Relaxed structures from a DFT study of interstitial O near the interface of SiO2 on 4H-SiC(11-20)

They can include metastable forms and reference structures, such as a clean host or a free molecule. Learned potentials proposed many of the starting structures, and made any amorphous part.

A periodic cell (C80H4O57Si106), relaxed in r2SCAN:
247
Lattice="10.6618 0 0 0 10.0772 0 0.455 0.5969 26.1351" pbc="T T T"
C 8.097 2.124 0.512
Si 2.797 0.169 0.618
C 2.813 2.092 0.583
C 4.542 7.089 0.644
C 6.408 9.531 0.606
Si 8.11 0.223 0.706
Si 4.565 5.198 0.707
C 10.041 7.234 0.732
Si 6.335 7.635 0.655
Si 1.009 2.645 0.759
Si 6.323 2.736 0.759
C 0.926 4.543 0.771
C 6.332 4.607 0.803
Si 9.915 5.364 0.774
C 1.079 9.526 0.755
Si 1.167 7.681 0.883
Si 9.013 2.742 2.13
Si 0.118 0.184 2.223
Si 5.441 0.163 2.159
Si 3.689 2.682 2.183
C 3.678 4.566 2.231
C 7.26 7.121 2.215
Si 3.711 7.725 2.243
Si 9.038 7.784 2.228
C 3.667 9.63 2.193
C 9.005 9.671 2.224
C 0.112 2.068 2.255
C 5.455 2.051 2.251
C 9.02 4.634 2.258
Si 1.904 5.174 2.282
Si 7.241 5.236 2.298
C 1.975 7.045 2.366
C 2.789 2.072 3.742
C 8.128 2.101 3.715
C 6.35 9.63 3.724
Si 2.795 0.18 3.752
Si 8.121 0.208 3.757
Si 1.006 2.693 3.792
Si 6.344 2.695 3.778
C 1.01 4.575 3.812
C 6.342 4.585 3.803
Si 4.57 5.212 3.776
Si 9.903 5.226 3.799
C 4.603 7.113 3.771
C 9.907 7.128 3.778
Si 1.029 7.732 3.821
Si 6.371 7.746 3.761
C 1.021 9.622 3.764
Si 0.129 0.181 5.313
Si 5.459 0.18 5.29
C 0.125 2.072 5.327
C 5.459 2.073 5.314
Si 3.679 2.696 5.301
Si 9.012 2.707 5.289
C 3.68 4.586 5.313
C 9.012 4.594 5.324
Si 1.906 5.216 5.336
Si 7.235 5.222 5.326
C 1.914 7.112 5.347
C 7.245 7.119 5.307
Si 3.692 7.738 5.31
Si 9.017 7.748 5.314
C 3.682 9.627 5.3
C 9.008 9.639 5.3
Si 8.124 0.186 6.846
C 8.124 2.08 6.836
C 4.577 7.116 6.846
Si 6.353 7.744 6.844
C 6.346 9.632 6.841
Si 2.796 0.181 6.855
C 2.794 2.076 6.852
Si 1.015 2.699 6.87
Si 6.345 2.7 6.854
C 1.016 4.588 6.87
C 6.346 4.59 6.853
Si 4.571 5.219 6.851
Si 9.904 5.224 6.857
C 9.907 7.12 6.852
Si 1.023 7.741 6.871
C 1.017 9.629 6.858
C 5.457 2.077 8.397
C 10.792 2.079 8.417
Si 3.679 2.696 8.405
Si 9.014 2.703 8.384
C 3.681 4.586 8.388
C 9.014 4.593 8.386
Si 1.908 5.22 8.404
Si 7.236 5.225 8.38
C 1.913 7.116 8.403
C 7.242 7.122 8.38
Si 3.688 7.742 8.385
Si 9.019 7.744 8.389
C 3.682 9.63 8.404
C 9.012 9.632 8.388
Si 5.459 10.26 8.398
Si 10.793 10.262 8.405
C 8.125 2.078 9.922
Si 6.344 2.702 9.933
C 1.02 4.589 9.941
C 6.348 4.593 9.907
Si 4.569 5.216 9.92
Si 9.913 5.221 9.918
C 4.58 7.117 9.913
C 9.918 7.116 9.921
Si 1.027 7.744 9.938
Si 6.356 7.757 9.916
C 1.019 9.633 9.948
C 6.339 9.642 9.948
Si 8.123 10.26 9.932
C 2.796 2.07 9.961
Si 1.024 2.701 9.968
Si 2.796 10.258 9.965
C 3.658 4.564 11.447
C 9.024 4.585 11.443
Si 7.266 5.257 11.406
C 7.282 7.132 11.426
Si 3.689 7.746 11.44
C 5.448 2.078 11.499
C 10.804 2.09 11.532
Si 3.667 2.681 11.527
Si 9.032 2.693 11.452
Si 1.895 5.218 11.485
C 1.915 7.117 11.476
Si 9.046 7.755 11.458
C 3.674 9.634 11.53
C 9.023 9.635 11.465
Si 5.448 10.261 11.533
Si 10.802 10.271 11.498
C 8.1 2.038 12.95
Si 6.42 2.801 12.901
C 6.371 4.645 12.891
Si 4.576 5.178 12.93
C 4.643 7.045 12.893
Si 9.884 5.226 12.984
C 9.927 7.113 13.01
Si 6.395 7.715 12.961
Si 1.042 7.77 13.014
C 1.014 9.644 13.044
C 6.345 9.58 13.033
Si 8.09 10.212 13.002
C 2.791 2.081 13.104
Si 1.002 2.717 13.127
C 1.023 4.62 13.059
Si 2.825 10.261 13.142
Si 3.792 7.6 14.377
Si 8.894 2.708 14.457
O 5.944 2.764 14.474
C 8.946 4.582 14.504
C 3.682 4.676 14.548
Si 7.127 5.202 14.518
C 7.245 7.073 14.52
C 2.005 7.206 14.543
Si 8.993 7.671 14.535
C 8.976 9.53 14.502
Si 10.682 10.203 14.538
C 10.632 2.016 14.622
Si 1.89 5.363 14.58
C 3.735 9.395 14.62
Si 3.233 2.862 14.749
Si 5.478 10.053 14.654
C 5.297 1.655 14.946
H 8.479 9.916 15.4
H 2.006 2.965 15.532
O 4.231 2.041 15.761
O 0.881 5.049 15.825
Si 4.981 5.121 15.798
O 4.792 6.924 15.757
Si 9.935 5.288 15.933
O 9.658 6.907 15.873
O 0.609 9.496 15.89
O 8.326 2.332 15.975
Si 6.377 7.655 16.021
Si 1.75 8.356 16.008
O 6.159 9.227 15.95
O 3.138 9.263 15.979
O 10.861 2.37 16.051
Si 9.547 2.781 16.968
O 9.506 4.408 17.241
O 4.624 4.743 17.327
O 1.564 7.51 17.364
O 6.969 7.213 17.471
O 9.534 2.039 18.365
Si 4.633 4.33 18.893
Si 7.172 7.985 18.919
O 8.579 8.799 18.945
Si 1.678 7.77 18.952
O 5.842 8.886 19.054
O 3.931 2.915 19.159
O 3.228 8.138 19.189
O 0.575 8.883 19.346
O 6.17 4.273 19.373
O 3.941 10.511 19.558
O 3.82 5.41 19.77
O 1.414 6.445 19.848
Si 4.422 9.017 19.807
Si 9.293 2.077 19.954
Si 9.784 9.162 19.995
Si 3.361 1.782 20.147
O 1.748 1.893 20.197
O 7.229 7.026 20.201
O 7.759 2.408 20.29
O 9.656 0.611 20.47
O 10.225 3.156 20.707
Si 6.885 3.686 20.706
Si 2.537 5.67 20.731
Si 1.06 2.915 21.255
O 1.877 4.311 21.28
O 7.775 4.839 21.381
O 9.676 8.355 21.381
O 4.603 8.616 21.364
O 3.743 1.841 21.717
Si 7.203 6.317 21.654
O 5.789 3.31 21.804
O 3.062 6.555 21.987
O 5.68 6.35 22.207
Si 4.422 7.358 22.37
Si 4.983 2.222 22.659
O 1.055 2.301 22.764
O 8.127 6.975 22.801
Si 8.98 8.346 22.833
O 5.888 0.933 22.961
O 7.97 9.568 23.127
Si 7.173 0.664 23.91
O 8.063 2.025 23.918
O 4.381 7.916 23.882
O 4.49 2.865 24.042
O 10.035 3.753 24.015
O 10.146 8.306 23.957
Si 0.861 3.133 24.14
O 2.213 4.042 24.329
O 7.59 4.562 24.428
Si 8.64 3.301 24.733
Si 3.622 3.673 25.119
Si 3.952 8.362 25.366
Si 10.302 8.994 25.404
O 6.462 10.474 25.37
O 4.317 5.097 25.518
Si 7.768 5.8 25.494
O 7.45 7.426 25.463
O 0.965 9.97 25.527
O 3.862 10.001 25.477
O 9.143 10.123 25.52
O 0.759 2.463 25.619
H 6.005 2.891 25.732
O 9.38 5.652 25.665
O 2.465 7.753 25.697
H 1.908 5.536 26.036

A periodic cell (C160H8O115Si212, charge +2), relaxed in HSE06:
495
Lattice="10.6618 10.0772 0 -10.6618 10.0772 0 0.455 0.5969 26.1351" pbc="T T T"
C -2.563 12.192 0.54
C 8.106 12.19 0.542
C -4.252 9.521 0.615
C 6.415 9.52 0.621
Si -7.865 10.232 0.636
Si 2.797 10.233 0.637
C -7.833 12.154 0.592
C 2.819 12.155 0.606
Si 4.569 5.19 0.735
C -6.114 7.076 0.666
C 4.549 7.078 0.669
C -0.613 7.222 0.749
Si -4.321 7.621 0.672
Si 6.342 7.621 0.674
Si -2.55 10.288 0.725
Si 8.117 10.286 0.728
Si 4.572 15.264 0.733
Si 1.025 2.635 0.774
C 0.935 4.531 0.791
C -4.325 4.595 0.835
Si -0.738 5.352 0.798
C -9.585 9.513 0.762
C 1.077 9.514 0.762
Si 1.02 12.714 0.782
Si -4.335 12.803 0.782
Si 6.332 12.803 0.782
C 0.933 14.609 0.794
C -4.329 14.673 0.835
Si -0.741 15.429 0.8
C -0.613 17.297 0.751
Si 1.173 7.671 0.901
Si 1.173 17.747 0.903
Si -1.639 2.728 2.146
Si -1.644 12.805 2.144
Si 0.126 0.17 2.233
C -3.392 7.109 2.232
C 7.272 7.107 2.232
Si -1.616 7.771 2.24
C -6.99 9.616 2.208
C 3.675 9.616 2.207
C -1.651 9.658 2.239
C 9.015 9.657 2.242
Si -5.216 10.224 2.167
Si 0.123 10.248 2.231
Si 5.449 10.225 2.167
Si -6.965 12.743 2.194
Si 3.698 12.744 2.195
Si -1.615 17.848 2.241
C 0.122 2.054 2.271
C 3.683 4.549 2.254
C -1.634 4.619 2.28
Si -3.411 5.224 2.319
Si 1.912 5.16 2.297
Si -6.943 7.712 2.256
Si 3.719 7.712 2.256
C -5.202 12.111 2.268
C 0.116 12.131 2.272
C 5.462 12.112 2.269
C 3.685 14.628 2.253
C -1.636 14.696 2.281
Si 1.913 15.238 2.297
Si -3.412 15.301 2.318
C 1.984 7.03 2.383
C 1.985 17.108 2.385
C -4.306 9.615 3.734
C 6.359 9.615 3.732
C 2.795 12.135 3.749
C -2.53 12.164 3.727
C 8.137 12.164 3.73
Si 1.014 2.678 3.801
C -4.311 4.571 3.823
C 1.017 4.559 3.828
Si -0.749 5.212 3.811
Si 4.578 5.197 3.787
C -6.048 7.099 3.784
C -0.745 7.114 3.79
C 4.614 7.097 3.782
Si -4.282 7.731 3.77
Si 1.037 7.718 3.827
Si 6.381 7.731 3.768
C -9.633 9.608 3.775
C 1.028 9.608 3.77
Si -7.861 10.243 3.758
Si 2.801 10.243 3.753
Si -2.536 10.271 3.763
Si 8.129 10.271 3.765
C -7.868 12.134 3.754
Si -4.312 12.757 3.785
Si 1.014 12.756 3.797
Si 6.354 12.758 3.787
C -4.314 14.647 3.821
C 1.018 14.637 3.827
Si -0.748 15.29 3.81
Si 4.58 15.276 3.786
C -0.743 17.19 3.79
Si 1.038 17.796 3.83
Si 0.137 0.167 5.315
C 0.132 2.057 5.339
Si -1.641 2.691 5.295
C -1.641 4.578 5.337
C 3.688 4.57 5.326
Si -3.416 5.207 5.337
Si 1.915 5.2 5.341
C -3.406 7.103 5.317
C 7.258 7.103 5.314
Si -6.96 7.723 5.312
Si -1.636 7.732 5.316
Si 3.702 7.721 5.307
C -6.972 9.613 5.307
C -1.647 9.623 5.304
C 3.692 9.61 5.298
C 9.018 9.623 5.308
Si -5.198 10.242 5.289
Si 0.134 10.244 5.307
Si 5.467 10.243 5.284
C -5.199 12.134 5.32
C 0.129 12.134 5.329
C 5.468 12.135 5.322
Si -6.977 12.757 5.303
Si -1.643 12.769 5.287
Si 3.689 12.759 5.292
C 3.691 14.65 5.324
C -1.641 14.656 5.334
Si -3.416 15.284 5.332
Si 1.918 15.28 5.339
Si -1.634 17.81 5.316
C 1.926 7.096 5.353
C 1.927 17.175 5.356
C 4.591 7.096 6.845
Si -4.3 7.725 6.843
Si 6.364 7.727 6.837
C -4.308 9.614 6.842
C 6.357 9.614 6.835
Si -7.86 10.243 6.849
Si -2.533 10.248 6.837
Si 2.802 10.243 6.833
Si 8.134 10.249 6.842
C -2.535 12.142 6.835
C 2.801 12.137 6.836
C 8.134 12.142 6.845
Si -4.311 12.762 6.844
Si 1.022 2.684 6.871
C -4.305 4.574 6.869
C 1.025 4.572 6.879
Si -0.748 5.207 6.859
Si 4.582 5.202 6.852
C -6.073 7.101 6.851
C -0.744 7.103 6.856
Si 1.032 7.725 6.865
C -9.636 9.615 6.862
C 1.025 9.613 6.851
C -7.863 12.137 6.86
Si 1.024 12.762 6.855
Si 6.356 12.762 6.853
C -4.307 14.65 6.863
C 1.028 14.651 6.874
Si -0.744 15.287 6.854
Si 4.584 15.282 6.853
C -0.741 17.182 6.856
Si 1.035 17.804 6.87
C 0.139 2.063 8.426
Si -1.64 2.687 8.386
C -1.637 4.574 8.394
C 3.691 4.569 8.398
Si -3.413 5.204 8.391
Si 1.917 5.204 8.401
C -3.409 7.1 8.384
C 1.925 7.099 8.4
C 7.259 7.104 8.378
Si -6.962 7.724 8.38
Si -1.635 7.725 8.38
Si 3.699 7.723 8.366
C -6.973 9.615 8.4
C -1.645 9.615 8.38
C 3.691 9.61 8.379
C 9.024 9.618 8.387
Si -5.198 10.241 8.382
Si 0.132 10.247 8.379
Si 5.467 10.246 8.37
C -5.202 12.136 8.387
C 0.132 12.141 8.4
C 5.467 12.137 8.394
Si -6.978 12.758 8.4
Si -1.64 12.767 8.365
Si 3.69 12.761 8.368
C 3.696 14.65 8.392
C -1.635 14.656 8.387
Si -3.408 15.288 8.374
Si 1.924 15.284 8.397
C 1.926 17.18 8.405
Si -1.628 17.808 8.381
Si 0.139 20.325 8.398
C -4.302 4.568 9.93
C 1.031 4.574 9.948
Si -0.745 5.203 9.914
Si 4.588 5.202 9.913
C -6.069 7.099 9.912
C -0.735 7.098 9.917
C 4.599 7.095 9.897
Si -4.294 7.719 9.911
Si 1.032 7.727 9.918
Si 6.374 7.737 9.898
C -9.635 9.621 9.948
C -4.31 9.613 9.937
C 1.017 9.617 9.925
C 6.355 9.619 9.918
Si -7.86 10.243 9.943
Si -2.534 10.243 9.907
Si 2.793 10.242 9.906
Si 8.137 10.246 9.917
C -2.534 12.141 9.909
C 2.794 12.13 9.897
C 8.135 12.138 9.932
Si -4.306 12.768 9.891
Si 1.026 12.767 9.93
Si 6.352 12.756 9.932
C -4.296 14.657 9.914
C 1.038 14.654 9.938
Si -0.73 15.289 9.904
Si 4.585 15.276 9.923
C -0.728 17.183 9.919
Si 1.043 17.806 9.932
Si 1.026 2.687 9.968
C -7.86 12.136 9.972
C -1.627 4.567 11.449
C -3.377 7.086 11.437
C 7.295 7.127 11.431
Si -6.953 7.711 11.441
Si -1.611 7.724 11.443
Si 3.701 7.721 11.4
C -1.65 9.614 11.445
Si 5.447 10.246 11.445
Si 3.669 12.744 11.425
Si -1.623 12.772 11.417
C -1.618 14.66 11.438
Si -3.379 15.325 11.405
Si -1.592 17.821 11.448
C 0.147 2.078 11.549
Si -1.644 2.68 11.467
C 3.691 4.562 11.467
Si -3.406 5.186 11.45
Si 1.92 5.21 11.47
C 1.93 7.104 11.459
C -6.973 9.62 11.501
C 3.679 9.6 11.457
C 9.028 9.625 11.462
Si -5.206 10.239 11.473
Si 0.124 10.26 11.45
C -5.2 12.141 11.455
C 5.444 12.13 11.474
C 0.127 12.156 11.492
Si -6.979 12.761 11.512
C 3.694 14.625 11.459
Si 1.933 15.282 11.471
C 1.936 17.179 11.469
Si 0.148 20.333 11.49
Si -4.198 12.856 12.803
C -6.006 7.007 12.902
C 4.658 7.05 12.881
Si 6.394 7.745 12.938
C 2.736 12.097 12.911
C -4.266 14.692 12.935
C 1.063 4.622 13.046
Si -0.73 5.221 12.955
Si 4.599 5.187 12.955
C -0.715 7.105 12.993
Si -4.266 7.682 12.95
Si 1.045 7.766 12.978
C -9.627 9.628 13.037
C -4.328 9.597 13.019
C 0.99 9.629 12.993
C 6.312 9.623 12.991
Si -2.554 10.207 12.974
Si 2.759 10.225 12.984
Si 8.096 10.22 12.984
C -2.546 12.115 12.954
C 8.083 12.109 12.986
Si 6.326 12.738 13.023
Si 1.018 12.793 13.046
C 6.373 14.614 13.002
C 1.076 14.687 13.043
Si 4.594 15.203 12.996
Si -0.711 15.305 12.955
C -0.7 17.188 13
Si 1.089 17.818 13.017
Si 1.02 2.713 13.119
Si -7.846 10.242 13.069
C -7.827 12.164 13.13
Si 3.797 7.679 14.321
O -4.997 12.603 14.279
Si -1.711 2.714 14.439
Si -6.802 7.585 14.417
Si 3.566 12.652 14.433
Si -1.681 12.804 14.419
C -1.626 4.588 14.466
Si -3.374 5.245 14.465
C -3.391 7.091 14.488
C 7.253 7.126 14.504
C 2.028 7.259 14.521
Si -1.649 7.682 14.516
C -6.913 9.443 14.539
C -1.67 9.544 14.467
C 3.722 9.493 14.51
C 8.984 9.534 14.474
Si 0.033 10.223 14.494
C -1.644 14.678 14.465
Si -3.393 15.335 14.464
C 2.071 17.254 14.541
Si -1.631 17.758 14.519
Si 0.036 20.274 14.524
C 0.019 2.015 14.625
C 3.672 4.716 14.597
Si 1.888 5.417 14.556
Si 5.441 10.21 14.563
C 0.05 12.115 14.569
C 5.357 12.098 14.563
C 3.718 14.549 14.587
Si 1.981 15.373 14.594
Si -5.124 9.883 14.674
Si -7.439 12.997 14.774
C -5.375 11.698 15.078
H -2.157 9.916 15.375
H 8.502 9.921 15.381
H 2.877 12.124 15.628
H 2.086 2.853 15.681
O 4.777 7.034 15.747
O -5.915 7.129 15.746
O -4.238 4.992 15.835
O 0.926 5.083 15.816
O -0.976 6.92 15.844
O -7.576 9.425 15.821
O 3.117 9.407 15.841
O 6.125 9.401 15.839
O -6.363 12.052 15.797
O -4.364 14.938 15.755
O 0.942 15.113 15.816
O -0.976 16.981 15.848
Si -0.687 5.307 15.915
O -4.392 9.213 15.94
O 0.596 9.528 15.857
O -2.233 12.407 15.933
O 8.369 12.426 15.944
O 5.469 12.748 15.855
Si -0.658 15.374 15.908
O 0.581 19.525 15.865
O 0.227 2.393 16.026
Si 4.75 5.284 15.975
Si -4.344 7.56 16.032
Si 6.375 7.809 15.981
Si 1.767 8.431 15.98
O 0.312 12.511 15.956
Si 4.98 14.333 15.992
Si 1.785 18.449 15.978
Si -0.993 12.869 16.922
Si -1.089 2.803 16.958
O -1.116 4.426 17.21
O -1.095 14.486 17.197
O 1.628 7.607 17.344
O 4.281 4.921 17.444
O 6.928 7.439 17.441
O 4.377 14.647 17.434
O 1.65 17.662 17.363
O -3.715 7.251 17.489
O -0.963 12.126 18.311
O -1.109 2.072 18.353
Si -3.509 8.003 18.933
Si 7.124 8.121 18.942
Si 4.5 4.387 18.973
Si 1.683 7.796 18.957
O -2.087 8.792 18.951
O 8.55 8.882 18.977
Si 4.54 14.369 19.014
Si 1.681 17.902 18.963
O -4.827 8.926 19.09
O 5.799 9.027 19.095
O -6.808 13.016 19.15
O 3.252 8.077 19.199
O -7.444 8.194 19.242
O 0.569 8.901 19.341
O 3.944 12.932 19.349
O -4.593 14.403 19.301
O 0.546 18.999 19.312
O 6.1 14.394 19.405
O 3.736 10.463 19.616
O -6.724 10.558 19.603
O 1.384 6.471 19.841
O 3.731 15.471 19.845
Si -1.39 2.116 19.943
Si 4.37 9.031 19.853
Si -6.241 9.061 19.855
Si -1.358 12.188 19.879
O 1.382 16.584 19.852
O 3.765 5.399 19.957
Si -0.89 9.182 19.995
O -2.902 12.586 20.044
Si -0.882 19.288 20.01
O 1.724 1.945 20.246
O -3.453 7.035 20.204
O 7.14 7.1 20.167
Si -7.33 11.896 20.19
O 7.733 12.529 20.227
Si 3.286 11.821 20.284
O 1.691 12.031 20.282
O -1.065 10.719 20.417
O 9.649 10.737 20.469
Si -3.793 13.804 20.587
O -0.475 3.188 20.716
O -0.501 13.26 20.719
Si 6.837 13.771 20.708
Si 2.442 5.721 20.827
Si 2.458 15.8 20.784
Si 1.006 2.949 21.3
Si 0.982 13.056 21.31
O -2.937 14.976 21.27
O 1.757 4.378 21.369
O -2.952 4.842 21.408
O -0.979 8.413 21.399
O 4.57 8.63 21.398
O -6.069 8.658 21.406
O 1.755 14.473 21.352
O -0.971 18.48 21.392
Si -3.516 16.437 21.609
Si -3.494 6.334 21.657
O -6.921 11.99 21.746
O -4.808 13.335 21.721
O 3.702 11.821 21.838
O 5.745 13.324 21.781
O 3.014 16.697 22.014
O 2.976 6.629 22.058
O -5.017 6.375 22.203
O 5.631 6.362 22.185
Si -6.266 7.386 22.392
Si 4.382 7.372 22.402
Si -5.643 12.336 22.654
Si 4.977 12.267 22.705
O -2.57 17.082 22.742
O 1.02 2.303 22.79
O -2.551 7.001 22.779
Si -1.691 8.365 22.843
O 1.005 12.411 22.798
Si -1.686 18.43 22.836
O -4.773 11.036 22.995
O 5.907 11.004 23.011
O -2.698 9.582 23.153
O 7.985 9.578 23.153
O -6.283 7.915 23.91
O 4.394 7.911 23.916
Si -3.488 10.752 23.939
O -0.53 8.303 23.972
Si 7.195 10.741 23.95
O -2.59 12.104 23.956
O 8.082 12.099 23.96
O -6.112 13.027 24.022
O -0.535 18.358 23.975
O -0.618 3.759 24.065
O 4.513 12.954 24.073
O -0.628 13.85 24.075
Si 0.862 3.127 24.173
Si 0.854 13.223 24.185
O 2.225 4.016 24.355
O 2.22 14.106 24.367
O -3.065 4.552 24.467
O -3.071 14.636 24.461
Si -2.011 3.299 24.773
Si -2.021 13.379 24.773
Si 3.643 3.671 25.13
Si 3.631 13.742 25.149
Si -6.709 8.351 25.392
Si 3.957 8.354 25.395
Si -0.359 8.984 25.42
O -4.189 10.476 25.4
O 6.482 10.469 25.407
Si -0.361 19.053 25.419
Si -2.888 5.786 25.531
O -3.21 7.406 25.49
O 7.448 7.407 25.487
O -6.794 9.986 25.503
O 3.87 9.989 25.503
O -1.514 10.112 25.546
O 9.146 10.105 25.546
Si -2.893 15.865 25.531
O 0.768 2.449 25.645
O 4.312 5.097 25.554
O 0.967 9.956 25.556
O 4.32 15.163 25.553
O 0.963 20.028 25.555
O -1.28 5.638 25.701
O 2.472 7.745 25.721
O 0.763 12.533 25.65
O -1.286 15.72 25.705
O 2.47 17.818 25.723
H -4.655 12.966 25.752
H 6.014 12.962 25.753
H 1.916 5.528 26.056
H 1.912 15.604 26.058
